{"compound": "clean TiN(100)", "system": "reaction [C4H3S]* + MoO2Cl2 → Cl* + [C4H3S]MoO2Cl* at a full inhibitor layer of thiophene (bound by thiophene → C4H3S* + ½ H2; 3.9 per nm²), 1.78 nm² supercell", "method": "rev-vdW-DF2//r2SCAN+rVV10", "remark": "not checked against measurements; its electronic state is in doubt; other bonds change too", "final-state energy with products adsorbed, relative to reactants at infinite separation [eV]": -1.82}
{"compound": "wurtzite GaN with Ca on 4.17% of the cation sites and Zr on 4.17% of the cation sites", "system": "stress-free, one quasi-random Ga44Ca2Zr2N48 cell, single domain", "method": "HSE06", "remark": "the same calculation in r2SCAN+rVV10 missed its lab check", "d33 [pm/V]": 4.1, "d31 [pm/V]": -1.9, "d15 [pm/V]": -3.3, "effective piezoelectric coefficient d33,f of a clamped film along c [pm/V]": 2.92}
{"compound": "gas-phase dissociative electron attachment e⁻ + Zr(NEt2)4 → Zr(NEt2)3 + NEt2⁻", "method": "B2GP-PLYP-D3(BJ)//ωB97X-D3(BJ)", "remark": "not checked against measurements", "0 K thermochemical limit for the reaction [eV]": 3.25}
{"compound": "H-terminated Si(100)-(2×1), one H per surface dimer atom", "system": "reaction Mo(MeCp)(CO)2(NO) → Mo(MeCp)(CO)(NO)* + CO (Mo(MeCp)(CO)2(NO) = dicarbonyl(methylcyclopentadienyl)(nitrosyl)molybdenum), 1.18 nm² supercell", "method": "r2SCAN+rVV10", "Mo–C separation at the saddle point for the bond that breaks [angstrom]": 2.36, "lower bound on the imaginary frequency along the reaction coordinate at the transition state [cm⁻¹]": 167, "zero-point correction to the TS energy referenced to the separated reactants [eV]": -0.02}
{"compound": "Cl on S's site beside Cl on S's site in the same plane in free-standing monolayer 2H-WS2", "method": "r2SCAN+rVV10", "remark": "not checked against measurements", "E_b for neutral defects (positive means attraction) [eV]": 0.33}
{"compound": "hydroxylated (-111) face of monoclinic-phase HfO2 bearing 2.3 terminal and 2.3 bridging OH groups per square nanometer", "system": "C atom (bonded to 2 F and C, and to O of the surface) of intact adsorbed hexafluorobutadiene, areal coverage of 0.76 per square nanometer", "method": "HSE06 ΔSCF on r2SCAN+rVV10 geometries", "remark": "not checked against measurements; a bond of the surface opens", "C 1s core-level shift with respect to C bound to 2 F and another C in gaseous C4F6 [eV]": -0.52}
{"compound": "SiOCH model surface of methylated a-SiO2 (2.8 Si-CH3/nm², 1.4 OH/nm²)", "system": "reaction OH* + HCOOH → O2CH* + H2O, A = 1.45 nm², P = 10 Pa", "method": "transition-state theory on optB88-vdW//r2SCAN+rVV10", "remark": "r2SCAN+rVV10 missed its lab check on sticking probabilities; one patch of a glass that a learned potential made; the saddle covers only part of the step; the slab may have a lower form", "Arrhenius parameter E_a for the rate constant from the adsorbed state at 250 °C [eV]": 0.95, "log10[k(250 °C)/s⁻¹] for the adsorbed precursor state reacting": 2.2, "lg(k_rev/s⁻¹), T = 250 °C": 6.3, "log10 of the reaction probability at 250 °C": -7.2}
{"compound": "beta-Si3N4", "space_group": "P63/m", "system": "Rh on Si's site", "method": "r2SCAN with HSE06 band edges", "remark": "less sure for a partly filled d or f shell; a charge may not be stable; an unsure finite-size correction; the carriers may be the host's own; the host's gap may be too narrow", "(4-/5-) transition level above the valence band [eV]": 5.52, "(4-/5-) transition level below the conduction band [eV]": 0.25}
{"compound": "amorphous form of InGaZnO4", "system": "Zn atom (neighbours O at 1.92, 1.98 and 2.14 Å; H at 1.64 Å; nearest metal Zn at 2.72 Å; 1.64 Å from the defect) at an O vacancy holding one H (charge -1; as H on metal; the missing O was bonded to 2 In, 1 Ga and 1 Zn; nearest metals In at 1.6 Å, In at 2.0 Å, Zn at 2.2 Å, Ga at 3.3 Å and Ga at 3.4 Å)", "method": "HSE06 on r2SCAN geometries", "remark": "such values missed their lab check; a learned potential made the glass; metals trap two of the electrons, and in HSE06 such forms are almost never as stable as charge +1; the sign means little, as η is near 1", "C_Q (e²qQ/h) of ⁶⁷Zn [MHz]": 23.4, "electric field gradient asymmetry parameter": 0.95}
{"compound": "reaction RhH(PF3)4(g) + AlH3(N(CH3)3)(g) → RhAl(s) + N(CH3)3(g) + 4 PF3(g) + 2 H2(g)", "method": "optB88-vdW//rev-vdW-DF2", "remark": "this method missed its lab check, putting depositions too far uphill", "electronic energy of reaction [eV]": -0.08, "ΔG_rxn (200 °C, each gas at 1 bar) [eV]": -3.77, "ΔG_rxn (300 °C, each gas at 1 bar) [eV]": -4.46, "ΔG_rxn (400 °C, each gas at 1 bar) [eV]": -5.15}
{"compound": "α-GaN", "system": "gallium vacancy, spin-polarized, total moment 2 μB at charge state -1 and 1 μB at charge state -2", "method": "HISS + one-dimensional multiphonon theory with HSE06 coupling", "remark": "from an extrapolated curve; other routes probably dominate; such values missed their lab check badly, and real capture can be far faster", "direct multiphonon hole capture cross-section at 300 K, charge state -2 [cm²]": 2.3e-21}
{"compound": "amorphous In-Zn-O with In:Zn = 1:1", "system": "In atom (neighbours O at 2.10, 2.12, 2.13, 2.31 and 2.41 Å; H at 1.82 Å; nearest metal Zn at 3.11 Å; 1.82 Å from the defect) at interstitial H (charge -1; as H on metal; nearest metals In at 1.8 Å, In at 2.0 Å, In at 2.9 Å, In at 2.9 Å and In at 3.0 Å)", "method": "r²SCAN", "remark": "such values missed their lab check, which had only other elements; a learned potential made the glass; usually not the lowest form at this charge", "QCC C_Q for In-115 [MHz]": 328, "electric field gradient asymmetry parameter": 0.51}